Calculated properties

Compound & Space group & Functional & Remark & Result & expt. \\
\hline
GaMnCuSeS$_2$ & P1 & PBEsol & not the ground state & density 4.575 g/cm³; mean distance to the nearest neighbour 2.300 Å; lattice constant a 6.652 Å; lattice constant b 6.653 Å; lattice constant c 6.656 Å; mean distance from S to its 4 nearest neighbours 2.306 Å & - \\
A15 GaNb$_3$ & - & r2SCAN & - & density 8.414 g/cm³; mean distance to the nearest neighbour 2.657 Å; lattice constant a 5.162 Å; mean distance from Ga to its 12 nearest neighbours 2.886 Å & a = 5.171 Å (Cr3Si type, annealed) \\
NaSr2O6I & Fm-3m & PBEsol & - & density 5.145 g/cm³; lattice constant a 8.162 Å; mean distance from Sr to its 12 nearest neighbours 2.889 Å & - \\
Pt$_6$CrMn & P4/mmm & PBEsol & - & density 18.36 g/cm³; mean distance to the nearest neighbour 2.725 Å; mean distance from Mn to its 12 nearest neighbours 2.739 Å; mean distance from Cr to its 12 nearest neighbours 2.728 Å & - \\
VW3B8 & P6/mmm & r2SCAN & - & density 11.20 g/cm³; mean distance to the nearest neighbour 1.951 Å; lattice constant a 6.072 Å; lattice constant c 3.198 Å; mean distance from V to its 12 nearest neighbours 2.357 Å; mean distance from W to its 12 nearest neighbours 2.378 Å & - \\
Sn$_2$TiS$_6$ & P$\bar{3}$1m & r2SCAN+D3(BJ) & - & density 4.008 g/cm³; mean distance to the nearest neighbour 2.488 Å; lattice constant a 6.239 Å; lattice constant c 5.869 Å; mean distance from Sn to its 6 nearest neighbours 2.555 Å; mean distance from Ti to its 6 nearest neighbours 2.468 Å & - \\
Zr$_2$SeTe$_2$S & Cm & r2SCAN+D3(BJ) & - & density 5.423 g/cm³; mean distance to the nearest neighbour 2.688 Å; lattice constant a 13.04 Å; lattice constant b 7.712 Å; lattice constant c 9.218 Å; β of the conventional cell 133.5 ° & - \\
ScCo2Mg & Cmcm & PBEsol & - & density 5.620 g/cm³; mean distance to the nearest neighbour 2.583 Å; lattice constant a 6.048 Å; lattice constant b 8.519 Å; lattice constant c 4.293 Å; mean distance from Mg to its 12 nearest neighbours 2.750 Å & - \\
RbKC2O2 & Cmcm & HSE06 & - & density 2.786 g/cm³; mean distance to the nearest neighbour 1.751 Å; lattice constant a 5.767 Å; lattice constant b 12.97 Å; lattice constant c 5.757 Å; mean distance from K to its 9 nearest neighbours 2.970 Å & - \\
Pd$_4$TiHf & Cmmm & r2SCAN & - & density 11.24 g/cm³; mean distance to the nearest neighbour 2.730 Å; lattice constant a 4.710 Å; lattice constant b 8.696 Å; lattice constant c 4.705 Å; mean distance from Ti to its 14 nearest neighbours 2.934 Å & - \\
CsAgBr3 & I4/mmm & r2SCAN & - & density 4.904 g/cm³; mean distance to the nearest neighbour 2.830 Å; lattice constant a 7.644 Å; lattice constant c 11.14 Å; mean distance from Cs to its 12 nearest neighbours 3.864 Å & - \\
Sn$_2$CdPbSe$_2$S$_2$ & C2/m & PBEsol & - & density 6.551 g/cm³; mean distance to the nearest neighbour 2.816 Å; lattice constant a 13.53 Å; lattice constant b 4.103 Å; lattice constant c 7.210 Å; β of the conventional cell 99.41 ° & - \\